transition-state theory on r2SCAN+rVV10 gives tris(cyclopentadienyl)lanthanum adsorbed on amorphous Si3N4 with 4.3 NH2 and 4.3 NH per nm² (1.16 nm² cell) (remark: not checked against measurements; one patch of a glass that a learned potential made; the slab has a lower form) an Arrhenius parameter Ea of molecular desorption at 250 °C of 1.44 eV, a lg(A/s⁻¹) for desorption of the undissociated molecule, T = 250 °C of 18.8, a log10(k_des/s⁻¹) for molecular desorption at 150 °C of 1.7, a log10(k_des/s⁻¹) for molecular desorption at 250 °C of 4.9, a log10(k_des/s⁻¹) for molecular desorption at 350 °C of 7.2 and a log10(k_des/s⁻¹) for molecular desorption at 450 °C of 8.7.
transition-state theory on rev-vdW-DF2//r2SCAN+rVV10 predicts that H2O adsorbed on a full inhibitor layer of bis(dimethylamino)dimethylsilane (bound by SiMe2(NMe2)2 + H* → SiC4H12N* + C2H7N; 1.7 per nm²) on amorphous HfO₂ surface bearing 6.7 OH groups per nm² (1.19 nm² supercell) (remark: r2SCAN+rVV10 missed its lab check on layers' densities and losses; one patch of a glass that a learned potential made) has an Arrhenius parameter Ea of molecular desorption at 250 °C of 0.47 eV, a log10(k_des/s⁻¹) for molecular desorption at 150 °C of 10.0, a log10(k_des/s⁻¹) for molecular desorption at 250 °C of 11.1, a log10(k_des/s⁻¹) for molecular desorption at 350 °C of 11.9 and a log10(k_des/s⁻¹) for molecular desorption at 450 °C of 12.4.
transition-state theory on rev-vdW-DF2//r2SCAN+rVV10 gives benzenethiol adsorbed on pristine W(110) (1.13 nm² supercell) (remark: this method missed its lab check on desorption) an Arrhenius parameter Ea of molecular desorption at 250 °C of 3.39 eV, a log10(k_des/s⁻¹) for molecular desorption at 150 °C of -20.3, a log10(k_des/s⁻¹) for molecular desorption at 250 °C of -12.6, a log10(k_des/s⁻¹) for molecular desorption at 350 °C of -7.3 and a log10(k_des/s⁻¹) for molecular desorption at 450 °C of -3.6.
transition-state theory on rev-vdW-DF2//r2SCAN+rVV10 gives (dimethylamino)trimethylsilane adsorbed on bare tetragonal W2N(001), of the β-Mo2N type (1.46 nm² cell) (remark: not checked against measurements; its electronic state is in doubt; the slab has a lower form) an Arrhenius parameter Ea of molecular desorption at 250 °C of 1.36 eV, a log10(k_des/s⁻¹) for molecular desorption at 150 °C of 3.7, a log10(k_des/s⁻¹) for molecular desorption at 250 °C of 6.8, a log10(k_des/s⁻¹) for molecular desorption at 350 °C of 8.9 and a log10(k_des/s⁻¹) for molecular desorption at 450 °C of 10.4.
transition-state theory on r2SCAN+rVV10 gives MoCl5 adsorbed on a full inhibitor layer of butanethiol (bound by BuSH + OH* → C4H9S* + H2O; 2.7 per nm²) on amorphous TiO₂ surface bearing 4.1 OH groups per nm² (1.46 nm² supercell) (remark: not checked against measurements; one patch of a glass that a learned potential made; with estimated vibrations) an Arrhenius parameter Ea of molecular desorption at 400 °C of 1.53 eV, a lg(A/s⁻¹) for desorption of the undissociated molecule, T = 400 °C of 18.6, a log10(k_des/s⁻¹) for molecular desorption at 250 °C of 3.8, a log10(k_des/s⁻¹) for molecular desorption at 400 °C of 7.1 and a log10(k_des/s⁻¹) for molecular desorption at 550 °C of 9.2.
transition-state theory on rev-vdW-DF2//r2SCAN+rVV10 gives bis(cyclopentadienyl)ruthenium adsorbed on methylated amorphous SiO₂ as a model for SiOCH, with 2.8 Si–CH₃ nm⁻² and 1.4 OH nm⁻² (1.45 nm² supercell) (remark: not checked against measurements; one patch of a glass that a learned potential made; the slab may have a lower form) an Arrhenius parameter Ea of molecular desorption at 250 °C of 0.53 eV, a log10(k_des/s⁻¹) for molecular desorption at 150 °C of 10.1, a log10(k_des/s⁻¹) for molecular desorption at 250 °C of 11.4, a log10(k_des/s⁻¹) for molecular desorption at 350 °C of 12.2 and a log10(k_des/s⁻¹) for molecular desorption at 450 °C of 12.7.
transition-state theory on r2SCAN+rVV10 predicts that aniline adsorbed on amorphous Al₂O₃ bearing 7.2 fluorine atoms per square nanometer (1.11 nm² supercell) (remark: not checked against measurements; includes a rearrangement of the surface; one patch of a glass that a learned potential made; the slab has a lower form) has an Arrhenius parameter Ea of molecular desorption at 250 °C of 1.87 eV, a lg(A/s⁻¹) for desorption of the undissociated molecule, T = 250 °C of 18.2, a log10(k_des/s⁻¹) for molecular desorption at 150 °C of -4.0, a log10(k_des/s⁻¹) for molecular desorption at 250 °C of 0.2, a log10(k_des/s⁻¹) for molecular desorption at 350 °C of 3.1 and a log10(k_des/s⁻¹) for molecular desorption at 450 °C of 5.2.
transition-state theory on optB88-vdW//r2SCAN+rVV10 predicts that MoO2Cl2 adsorbed on model native oxide of Mo: a-MoO₃, 4.1 OH nm⁻² (1.46 nm² supercell) (remark: not checked against measurements; one patch of a glass that a learned potential made) has an Arrhenius parameter Ea of molecular desorption at 250 °C of 0.84 eV, a log10(k_des/s⁻¹) for molecular desorption at 150 °C of 7.6, a log10(k_des/s⁻¹) for molecular desorption at 250 °C of 9.5, a log10(k_des/s⁻¹) for molecular desorption at 350 °C of 10.8 and a log10(k_des/s⁻¹) for molecular desorption at 450 °C of 11.7.